Simulation summary

The (130) surface plane of PZr₃ (P4₂/n) was studied in r²SCAN, where its work function Φ equals 3.4 eV.
Within PBEsol+U, on the structure from r2SCAN+U, CoF₆LiNi (P4₂nm) is found to have an electronic part of the relative permittivity (ε_el) of 3.05.
Bi₂CaSe₄ (R3̄m) was studied in AMSET (on r2SCAN's bands), where its electron mobility (μ_e) in the PD equals 121.9 cm² V⁻¹ s⁻¹ and its μ_h (photodiode) equals 36.7 cm² V⁻¹ s⁻¹.
Sc2OSe2 (C2/m) was studied in r²SCAN, where its rigidity modulus equals 37 GPa and its elastic modulus equals 95 GPa.
Within GGA-PBEsol, HfScSn (P6₃/mmc) is found to have a calculated bandgap energy of 0.0 eV.
As₄BeMgSn₂ (I4̄) was studied in B3LYP (remark: without LO-TO splitting), where its highest phonon wavenumber at q = 0 (without LO–TO splitting) equals 454 cm⁻¹.
GeSr₄Zn₃ (C2/m) (spin-orbit: if heavy) was studied in r²SCAN, where its r2SCAN electron-phonon resistivity at 300 K in the lowest-resistivity direction, including any SOC correction equals 36.25 micro-ohm cm, its resistivity anisotropy ρ_max/ρ_min (r2SCAN, with any spin-orbit correction) equals 4.00, its r2SCAN Ziman electron-phonon resistivity at 77 K, SOC-corrected where applicable equals 12.56 micro-ohm cm, its phonon-limited TCR at 300 K (r2SCAN, including any SOC correction) equals 0.344 % per K, its electron transport relaxation time τ_tr at 300 K (Drude model, r2SCAN, incl. any SOC correction) equals 13.8 fs and its unscreened free-carrier plasma energy (r2SCAN meta-GGA, any SOC correction included) equals 2.42 eV.
Within r2SCAN+U, CrLi₃O₈V₄ (C2/m) is found to have a mass density of 4.59 g/cc and an energy relative to competing phases of 10 meV/atom.
AuCsO₂ (Cmcm) was studied in HSE06 with spin-orbit coupling, where its signed inversion gap at the HSE06 level (positive if normal, negative if inverted) equals 3.80 eV, its E_g (HSE06+SOC) equals 3.35 eV and its HSE06 topologically non-trivial gap equals 0.00 eV.
CsErSe₂ (R3̄m) was studied in r2SCAN+rVV10, where its atomic volume equals 31 Å³ per atom.
Within r²SCAN, CoFeGaV (F4̄3m) is found to have an atomic volume of 12 Å³ per atom.
Al₂BNi₆ (Fm3̄m) was studied in PBEsol, quasi-harmonic to first order, where its α_L (directional mean, 300 K, PBEsol) equals 9.9 ppm/°C, its linear thermal expansivity α averaged from 300 K to 1000 K using the PBEsol functional equals 11.0 ppm/°C, its PBEsol Grüneisen parameter γ at 300 K equals 1.77 and its PBEsol temperature derivative of pressure at constant volume at 300 K equals 5.96 MPa/K.